Calculations on C19H13BrO3S [P-1] with r2SCAN+rVV10 shifted to the HSE06 gap yield a lowest photon energy with direct absorption coefficient α_dir ≥ 1 μm⁻¹ of 3.59 eV, a computed onset energy in excess of the band gap E_g of 0.05 eV, a lowest photon energy with direct absorption coefficient α_dir ≥ 10 μm⁻¹ of 3.74 eV, a 589 nm absorption coefficient due to k-conserving transitions of 0.00 per μm and a photovoltaic efficiency limit of a 0.5 μm film from direct optical transitions of 0.9 %.

Calculations on LiMoO2(PO4) [Pbcn] with r2SCAN shifted to the HSE06 gap yield a lowest photon energy with direct absorption coefficient α_dir ≥ 1 μm⁻¹ of 4.32 eV, a computed onset energy in excess of the band gap E_g of 0.28 eV, a lowest photon energy with direct absorption coefficient α_dir ≥ 10 μm⁻¹ of 4.88 eV, a 589 nm absorption coefficient due to k-conserving transitions of 0.00 per μm and a photovoltaic efficiency limit of a 0.5 μm film from direct optical transitions of 0.0 %.

Calculations on Rb2HfI5Br [I4mm] with r2SCAN+rVV10 shifted to the HSE06 gap yield a lowest photon energy with direct absorption coefficient α_dir ≥ 1 μm⁻¹ of 3.07 eV, a computed onset energy in excess of the band gap E_g of 0.15 eV, a lowest photon energy with direct absorption coefficient α_dir ≥ 10 μm⁻¹ of 3.42 eV, a 589 nm absorption coefficient due to k-conserving transitions of 0.00 per μm and a photovoltaic efficiency limit of a 0.5 μm film from direct optical transitions of 3.8 %.

With r2SCAN+rVV10 shifted to the HSE06 gap, we obtain for C17H17N3O4 [P1] a lowest photon energy with direct absorption coefficient α_dir ≥ 1 μm⁻¹ of 3.85 eV, a computed onset energy in excess of the band gap E_g of 0.08 eV, a lowest photon energy with direct absorption coefficient α_dir ≥ 10 μm⁻¹ of 3.90 eV, a 589 nm absorption coefficient due to k-conserving transitions of 0.00 per μm and a photovoltaic efficiency limit of a 0.5 μm film from direct optical transitions of 0.2 %.

Calculations on NaRhSi2O6 [C2/c] with r2SCAN shifted to the HSE06 gap yield a lowest photon energy with direct absorption coefficient α_dir ≥ 1 μm⁻¹ of 3.87 eV, a computed onset energy in excess of the band gap E_g of 0.06 eV, a lowest photon energy with direct absorption coefficient α_dir ≥ 10 μm⁻¹ of 4.39 eV, a 589 nm absorption coefficient due to k-conserving transitions of 0.00 per μm and a photovoltaic efficiency limit of a 0.5 μm film from direct optical transitions of 0.1 %.

With r2SCAN+rVV10 shifted to the HSE06 gap, we obtain for Ag2NpBr5 [P1] a lowest photon energy with direct absorption coefficient α_dir ≥ 1 μm⁻¹ of 3.17 eV, a computed onset energy in excess of the band gap E_g of 0.13 eV, a lowest photon energy with direct absorption coefficient α_dir ≥ 10 μm⁻¹ of 4.08 eV, a 589 nm absorption coefficient due to k-conserving transitions of 0.00 per μm and a photovoltaic efficiency limit of a 0.5 μm film from direct optical transitions of 2.3 %.

With r2SCAN shifted to the HSE06 gap + SOC, we obtain for BiZn2O2(PO4) [Pnma] a lowest photon energy with direct absorption coefficient α_dir ≥ 1 μm⁻¹ of 4.34 eV, a computed onset energy in excess of the band gap E_g of 0.11 eV, a lowest photon energy with direct absorption coefficient α_dir ≥ 10 μm⁻¹ of 5.47 eV, a 589 nm absorption coefficient due to k-conserving transitions of 0.00 per μm and a photovoltaic efficiency limit of a 0.5 μm film from direct optical transitions of 0.0 %.

Calculations on FrRa2Co2F9 [R3m] with r2SCAN+U shifted to the HSE06 gap yield a lowest photon energy with direct absorption coefficient α_dir ≥ 1 μm⁻¹ of 6.04 eV, a computed onset energy in excess of the band gap E_g of 0.89 eV, a lowest photon energy with direct absorption coefficient α_dir ≥ 10 μm⁻¹ of 7.09 eV, a 589 nm absorption coefficient due to k-conserving transitions of 0.00 per μm and a photovoltaic efficiency limit of a 0.5 μm film from direct optical transitions of 0.0 %.

With r2SCAN+rVV10 shifted to the HSE06 gap, we obtain for Ba7B4Se13 [C2/c] a lowest photon energy with direct absorption coefficient α_dir ≥ 1 μm⁻¹ of 3.02 eV, a computed onset energy in excess of the band gap E_g of 0.15 eV, a lowest photon energy with direct absorption coefficient α_dir ≥ 10 μm⁻¹ of 3.36 eV, a 589 nm absorption coefficient due to k-conserving transitions of 0.00 per μm and a photovoltaic efficiency limit of a 0.5 μm film from direct optical transitions of 4.3 %.

Calculations on Cs2TlYCl6 [P2_1/c] with r2SCAN+rVV10 shifted to the HSE06 gap yield a lowest photon energy with direct absorption coefficient α_dir ≥ 1 μm⁻¹ of 5.35 eV, a computed onset energy in excess of the band gap E_g of 0.09 eV, a lowest photon energy with direct absorption coefficient α_dir ≥ 10 μm⁻¹ of 5.51 eV, a 589 nm absorption coefficient due to k-conserving transitions of 0.00 per μm and a photovoltaic efficiency limit of a 0.5 μm film from direct optical transitions of 0.0 %.

Calculations on C17H18O3 [P-1] with r2SCAN+rVV10 shifted to the HSE06 gap yield a lowest photon energy with direct absorption coefficient α_dir ≥ 1 μm⁻¹ of 3.62 eV, a computed onset energy in excess of the band gap E_g of 0.17 eV, a lowest photon energy with direct absorption coefficient α_dir ≥ 10 μm⁻¹ of 4.38 eV, a 589 nm absorption coefficient due to k-conserving transitions of 0.00 per μm and a photovoltaic efficiency limit of a 0.5 μm film from direct optical transitions of 0.7 %.

Calculations on beta-LaSc3(BO3)4 [R32] with r2SCAN shifted to the HSE06 gap yield a lowest photon energy with direct absorption coefficient α_dir ≥ 1 μm⁻¹ of 6.67 eV, a computed onset energy in excess of the band gap E_g of 0.30 eV, a lowest photon energy with direct absorption coefficient α_dir ≥ 10 μm⁻¹ of 7.05 eV, a 589 nm absorption coefficient due to k-conserving transitions of 0.00 per μm and a photovoltaic efficiency limit of a 0.5 μm film from direct optical transitions of 0.0 %.

Calculations on Mg3Fe2O5 [P-1] with r2SCAN+U shifted to the HSE06 gap yield a lowest photon energy with direct absorption coefficient α_dir ≥ 1 μm⁻¹ of 3.29 eV, a computed onset energy in excess of the band gap E_g of 0.28 eV, a lowest photon energy with direct absorption coefficient α_dir ≥ 10 μm⁻¹ of 5.49 eV, a 589 nm absorption coefficient due to k-conserving transitions of 0.00 per μm and a photovoltaic efficiency limit of a 0.5 μm film from direct optical transitions of 1.8 %.

With r2SCAN+U shifted to the HSE06 gap, we obtain for KCo(HCO2)3 [C2/c] a lowest photon energy with direct absorption coefficient α_dir ≥ 1 μm⁻¹ of 4.82 eV, a computed onset energy in excess of the band gap E_g of 0.15 eV, a lowest photon energy with direct absorption coefficient α_dir ≥ 10 μm⁻¹ of 5.82 eV, a 589 nm absorption coefficient due to k-conserving transitions of 0.00 per μm and a photovoltaic efficiency limit of a 0.5 μm film from direct optical transitions of 0.0 %.

Calculations on Fr3NaMn2Cl8 [P-3m1] with r2SCAN+U+rVV10 shifted to the HSE06 gap yield a lowest photon energy with direct absorption coefficient α_dir ≥ 1 μm⁻¹ of 5.40 eV, a computed onset energy in excess of the band gap E_g of 0.11 eV, a lowest photon energy with direct absorption coefficient α_dir ≥ 10 μm⁻¹ of 6.72 eV, a 589 nm absorption coefficient due to k-conserving transitions of 0.00 per μm and a photovoltaic efficiency limit of a 0.5 μm film from direct optical transitions of 0.0 %.

Calculations on K3PmHo2Se6 [C2/m] with r2SCAN+rVV10 shifted to the HSE06 gap (remark: 4f levels left out) yield a lowest photon energy with direct absorption coefficient α_dir ≥ 1 μm⁻¹ of 3.45 eV, a computed onset energy in excess of the band gap E_g of 0.76 eV, a lowest photon energy with direct absorption coefficient α_dir ≥ 10 μm⁻¹ of 3.57 eV, a 589 nm absorption coefficient due to k-conserving transitions of 0.00 per μm and a photovoltaic efficiency limit of a 0.5 μm film from direct optical transitions of 1.2 %.